Simulation summary

| Compound | System | Method | Remark | Overall reaction energy per atom removed [eV] |
|---|---|---|---|---|
| MgCl2(10-14) | reaction Mg* + 2 Cl* + 2 PEt3(g) → Mg vacancy + MgCl2(PEt3)2(g) at a top Mg atom (originally bonded to 5 Cl), 1.56 nm² cell | rev-vdW-DF2//r2SCAN+rVV10 | not checked against measurements | 0.93 |